First-principles data

Q: What does r2SCAN+rVV10 on r2SCAN geometries give for the recoil ejection of F from the surface of single-layer MoS2 loaded with 1.4 nm⁻² of added F (F recoil perpendicular to and away from the surface, outermost site, 1 F–S surface bond, cell area 1.40 nm², 0 K) (remark: not checked against measurements)?
A: The frozen-atom removal energy (to take neutral F far away with every atom frozen) is 2.50 eV.

Task: estimate the r2SCAN+rVV10 on r2SCAN geometries result for the recoil ejection of Pt from the surface of bare Pt(100) surface (Pt at the very top of the surface launched straight out along the normal, 8×Pt-Pt bonds, A = 1.23 nm², T = 0 K) (remark: the same calculation in r2SCAN missed its lab check on differences between elements' cohesive energies).
Answer: frozen-atom removal energy (to take neutral Pt far away with every atom frozen) 6.99 eV

Q: What does PBEsol on r2SCAN geometries give for the recoil ejection of SiH from the surface of initially bare Si(111), with adatoms and rest atoms (2×2), then modified (added H: 2.6 per nm²) (kick along the outward normal to the group SiH as a whole, which has 3 Si-Si bonds to the surface and whose Si lies 2.86 Å below the highest atom, 1.54 nm² cell at 0 K) (remark: the same calculation in r2SCAN missed its lab check on differences between elements' cohesive energies)?
A: The frozen-atom removal energy (to take neutral SiH far away with every atom frozen) is 6.93 eV.

Task: estimate the r2SCAN+rVV10 on r2SCAN geometries result for the recoil ejection of AlF from the surface of rearranged amorphous Al2O3 with F (outward normal kick, whole AlF moiety with shared ligands, anchored by 4 Al-O, 1 Al-F and 1 F-Al bonds, Al 2.99 Å below the highest atom, 1.11 nm² cell, 0 K) (remark: not checked against measurements; a learned potential made the glass).
Answer: frozen-atom removal energy (to take neutral AlF far away with every atom frozen) 13.66 eV

Q: What does RPBE on r2SCAN geometries give for the recoil ejection of GeCl from the surface of Si0.5Ge0.5(100)-(2×1), with one H on each dimer atom, then modified (H replaced by Cl: 6.5 per nm²) (kick along the outward normal to the group GeCl as a whole, which has 2 Ge-Ge and 1 Ge-Si bonds to the surface and whose Ge lies 2.05 Å below the highest atom, 1.22 nm² cell at 0 K) (remark: not checked against measurements)?
A: The frozen-atom removal energy (to take neutral GeCl far away with every atom frozen) is 4.05 eV.

Task: estimate the RPBE on r2SCAN geometries result for the recoil ejection of Ni from the surface of bare Ni(111) surface (Ni at the very top of the surface launched straight out along the normal, 9×Ni-Ni bonds, A = 0.62 nm², T = 0 K) (remark: the same calculation in r2SCAN missed its lab check on differences between elements' cohesive energies).
Answer: frozen-atom removal energy (to take neutral Ni far away with every atom frozen) 5.06 eV

Q: What does r2SCAN give for the recoil ejection of O from the surface of (111) surface of aluminum, initially bare, with 14.5 oxygen atoms added per square nanometer (primary knock-on atom O in the topmost position, 3 O–Al bonds to the slab, directed along the normal toward vacuum, 0.83 nm² cell, 0 K) (remark: this method missed its lab check on differences between elements' cohesive energies)?
A: The frozen-atom removal energy (to take neutral O far away with every atom frozen) is 8.67 eV.

Task: estimate the HSE06 on r2SCAN geometries result for the recoil ejection of HfBr3 from the surface of OH-covered amorphous HfO2 (6.7 nm⁻²) whose OH was then replaced by Br at 6.7 nm⁻² (kick along the outward normal to the entire HfBr3 group with the ligands it shares with neighbours, 2 Hf–O and 1 Br–Hf surface bonds, Hf 2.07 Å beneath the top atom, cell area 1.19 nm², 0 K) (remark: not checked against measurements; a learned potential made the glass).
Answer: frozen-atom removal energy (to take neutral HfBr3 far away with every atom frozen) 8.10 eV

Task: estimate the r2SCAN+rVV10 on r2SCAN geometries result for the recoil ejection of TiF from the surface of initially bare TiN(100), then modified (N replaced by 3 F: 5.6 per nm²) (kick along the outward normal to the group TiF as a whole, which has 1 Ti-N and 3 Ti-F bonds to the surface and whose Ti lies 0.74 Å below the highest atom, 0.71 nm² cell at 0 K) (remark: not checked against measurements).
Answer: frozen-atom removal energy (to take neutral TiF far away with every atom frozen) 8.73 eV

Task: estimate the RPBE on r2SCAN geometries result for the recoil ejection of Cl from the surface of (110) surface of molybdenum, initially bare, with 1.2 chlorine atoms added per square nanometer (primary knock-on atom Cl in the topmost position, 3 Cl–Mo bonds to the slab, directed along the normal toward vacuum, 0.84 nm² cell, 0 K) (remark: the same calculation in r2SCAN missed its lab check on differences between elements' cohesive energies).
Answer: frozen-atom removal energy (to take neutral Cl far away with every atom frozen) 3.91 eV

Q: What does PBEsol on r2SCAN geometries give for the recoil ejection of H from the surface of (110) surface of tungsten, initially bare, with 21.2 hydrogen atoms added per square nanometer (primary knock-on atom H in the topmost position, 2 H–W bonds to the slab, directed along the normal toward vacuum, 0.85 nm² cell, 0 K) (remark: the same calculation in r2SCAN missed its lab check on differences between elements' cohesive energies)?
A: The frozen-atom removal energy (to take neutral H far away with every atom frozen) is 2.99 eV.

Q: What does r2SCAN give for the recoil ejection of Ga(OH2) from the surface of a-InGaZnO4, initially bare, after adding HCl at 12.0 nm⁻² (surface-normal impulse toward the vacuum on all of Ga(OH2), linked to the slab by 4 Ga–O bonds, its Ga located 6.90 Å below the uppermost atom, 1.16 nm² cell at 0 K) (remark: not checked against measurements; a learned potential made the glass)?
A: The frozen-atom removal energy (to take neutral Ga(OH2) far away with every atom frozen) is 14.37 eV.

Q: What does RPBE on r2SCAN geometries give for the recoil ejection of Si from the surface of bare C54-TiSi2(001) (kick 25° from the outward normal at a random open azimuth to the Si atom, which has 4 Si-Ti and 3 Si-Si bonds to the surface and is outermost, 1.57 nm² cell at 0 K) (remark: not checked against measurements)?
A: The frozen-atom removal energy (to take neutral Si far away with every atom frozen) is 4.98 eV.

Task: estimate the r2SCAN+rVV10 on r2SCAN geometries result for the recoil ejection of GeO from the surface of surface formed when 0.8 O atoms per nm² are added to clean Ge(100) with p(2×2) dimer buckling (kick along the outward normal to the group GeO as a whole with ligands that it shared with its neighbours, which has 2 Ge-Ge and 1 O-Ge bonds to the surface and whose Ge lies 0.07 Å below the highest atom, 1.28 nm² cell at 0 K) (remark: the same calculation in r2SCAN missed its lab check on differences between elements' cohesive energies).
Answer: frozen-atom removal energy (to take neutral GeO far away with every atom frozen) 4.63 eV

Task: estimate the RPBE on r2SCAN geometries result for the recoil ejection of SiF(OH) from the surface of rearranged form of amorphous SiO2 with free OH, then modified (added HF: 0.7 per nm²) (kick along the outward normal to the group SiF(OH) as a whole, which has 2 Si-O bonds to the surface and whose Si lies 1.39 Å below the highest atom, 1.45 nm² cell at 0 K) (remark: not checked against measurements; a learned potential made the glass).
Answer: frozen-atom removal energy (to take neutral SiF(OH) far away with every atom frozen) 9.84 eV

Q: What does r2SCAN+rVV10 on r2SCAN geometries give for the recoil ejection of Cu from the surface of (111) surface of copper, initially bare, with 9.1 fluorine atoms added per square nanometer (outward normal kick, Cu site with 9 Cu-Cu and 2 Cu-F bonds to the surface, 1.33 Å down from the uppermost atom, 0.66 nm² surface cell at 0 K) (remark: the same calculation in r2SCAN missed its lab check on differences between elements' cohesive energies)?
A: The frozen-atom removal energy (to take neutral Cu far away with every atom frozen) is 4.90 eV.

Q: What does HSE06 on r2SCAN geometries give for the recoil ejection of F from the surface of rearranged form of fluorinated rutile TiO2(110), with terminal F and bridging F (F recoil perpendicular to and away from the surface, outermost site, 1 F–Ti surface bond, cell area 1.15 nm², 0 K) (remark: not checked against measurements)?
A: The frozen-atom removal energy (to take neutral F far away with every atom frozen) is 5.26 eV.

Q: What does HSE06 on r2SCAN geometries give for the recoil ejection of SiCl from the surface of β-Si3N4(0001) with 6.0 Cl and 6.0 NH per nm² (kick along the outward normal to the group SiCl as a whole, which has 3 Si-N bonds to the surface and whose Si lies 1.80 Å below the highest atom, 1.50 nm² cell at 0 K) (remark: not checked against measurements)?
A: The frozen-atom removal energy (to take neutral SiCl far away with every atom frozen) is 12.82 eV.

Q: What does r2SCAN+rVV10 on r2SCAN geometries give for the recoil ejection of W from the surface of bare WC(0001), ending in W (kick along the outward normal to the W atom, which has 3 W-C bonds to the surface and is outermost, 0.88 nm² cell at 0 K) (remark: not checked against measurements; the free atom's calculated spin isn't the real one's)?
A: The frozen-atom removal energy (to take neutral W far away with every atom frozen) is 12.75 eV.

Q: What does r2SCAN give for the recoil ejection of Zn from the surface of bare wurtzite ZnO(10-10) (kick 50° from the outward normal at a random open azimuth to the Zn atom, which has 3 Zn-O bonds to the surface and lies 0.34 Å below the highest atom, 1.34 nm² cell at 0 K) (remark: not checked against measurements)?
A: The frozen-atom removal energy (to take neutral Zn far away with every atom frozen) is 6.45 eV.

Task: estimate the PBEsol on r2SCAN geometries result for the recoil ejection of V from the surface of bare VN(100) (kick along the outward normal to the V atom, which has 5 V-N bonds to the surface and lies 0.33 Å below the highest atom, 0.67 nm² cell at 0 K) (remark: not checked against measurements; the free atom's calculated spin isn't the real one's).
Answer: frozen-atom removal energy (to take neutral V far away with every atom frozen) 9.32 eV

Task: estimate the PBEsol on r2SCAN geometries result for the recoil ejection of O from the surface of initially bare cubic TaN(100), then modified (N replaced by O: 1.3 per nm²) (O recoil perpendicular to and away from the surface, outermost site, 1 O–Ta surface bond, cell area 0.77 nm², 0 K) (remark: not checked against measurements; may be of another electronic state than r2SCAN's).
Answer: frozen-atom removal energy (to take neutral O far away with every atom frozen) 9.23 eV

Q: What does HSE06 on r2SCAN geometries give for the recoil ejection of F from the surface of MgO(100) with 2 F substituted for each O at 0.7 per nm², from the bare surface (primary knock-on atom F in the topmost position, 2 F–Mg bonds to the slab, directed along the normal toward vacuum, 1.41 nm² cell, 0 K) (remark: not checked against measurements)?
A: The frozen-atom removal energy (to take neutral F far away with every atom frozen) is 6.70 eV.

Task: estimate the PBEsol on r2SCAN geometries result for the recoil ejection of Ga from the surface of pristine (10-10) facet of GaN (Ga bound to the surface by 3 Ga-N bonds and 0.26 Å lower than the top atom of the slab, kicked 25° off the outward normal along a random unobstructed azimuth, 0.99 nm² lateral cell, 0 K) (remark: not checked against measurements).
Answer: frozen-atom removal energy (to take neutral Ga far away with every atom frozen) 9.34 eV

Task: estimate the r2SCAN+rVV10 on r2SCAN geometries result for the recoil ejection of C from the surface of 4H-SiC(0001) with one H on each top Si atom (PKA: C with 4 C–Si bonds to the surface, depth from topmost atom: 2.10 Å, direction: outward normal, cell: 0.98 nm², temperature: 0 K) (remark: not checked against measurements).
Answer: frozen-atom removal energy (to take neutral C far away with every atom frozen) 13.32 eV

Q: What does RPBE on r2SCAN geometries give for the recoil ejection of Hf from the surface of bare HfN(100) (kick along the outward normal to the Hf atom, which has 5 Hf-N bonds to the surface and lies 0.14 Å below the highest atom, 0.82 nm² cell at 0 K) (remark: not checked against measurements)?
A: The frozen-atom removal energy (to take neutral Hf far away with every atom frozen) is 8.46 eV.

Q: What does PBEsol on r2SCAN geometries give for the recoil ejection of O from the surface of bare bixbyite In2O3(111) (recoil of the topmost O atom (3 O-In bonds to the surface) at 50° to the outward normal, random open azimuth, 1.78 nm² supercell at 0 K) (remark: not checked against measurements; not converged with the k-mesh)?
A: The frozen-atom removal energy (to take neutral O far away with every atom frozen) is 6.04 eV.

Q: What does RPBE on r2SCAN geometries give for the recoil ejection of O from the surface of (0001) surface of ruthenium, initially bare, with 7.9 oxygen atoms added per square nanometer (primary knock-on atom O in the topmost position, 3 O–Ru bonds to the slab, directed along the normal toward vacuum, 0.76 nm² cell, 0 K) (remark: the same calculation in r2SCAN missed its lab check on differences between elements' cohesive energies)?
A: The frozen-atom removal energy (to take neutral O far away with every atom frozen) is 5.04 eV.